Simulation summary

Calculations on an O atom (bonded to 2 In, 1 Ga and 1 Zn; to 1 In, 1 Ga and 1 Zn without the defect; 3.56 Å from the defect) at interstitial H (charge +1; as a hydroxyl; nearest metals Zn at 2.5 Å, Zn at 2.6 Å, In at 2.7 Å, Zn at 2.9 Å and Zn at 3.0 Å) in InGaZnO<sub>4</sub> (amorphous, quench rate = 3 K/ps) with HSE06 on r2SCAN geometries (remark: such values missed their lab check; a learned potential made the glass) yield a NQCC C_Q for ¹⁷O of 1.98 MHz.